Computed values

| formula | case | theory | remark | isotropic hyperfine interaction with the indium-115 nucleus [MHz] | A$_{min}$(¹¹⁵In) (hyperfine principal value of smallest magnitude) [MHz] | middle eigenvalue of the In-115 hyperfine matrix (ordered by magnitude) [MHz] | principal value of A(¹¹⁵In) with the largest magnitude [MHz] |
|---|---|---|---|---|---|---|---|
| In-Ga-Zn oxide (amorphous, 1:1:2 metal atomic ratio) | In atom (neighbours O at 2.10, 2.11, 2.12, 2.14 and 2.36 Å; nearest metal Ga at 3.22 Å; 4.22 Å from the defect) at an O vacancy holding one H (charge 0; as H on metal; the missing O was bonded to 1 In, 1 Ga and 2 Zn; nearest metals In at 2.0 Å, In at 2.0 Å, Zn at 2.1 Å, Ga at 2.6 Å and Zn at 3.3 Å) | LAK on r²SCAN geometries | not checked against measurements; a learned potential made the glass; it may ionize in a larger cell; the isotropic part lacks core polarization; this form is never the stable one in HSE06 | 141 | 139 | 139 | 145 |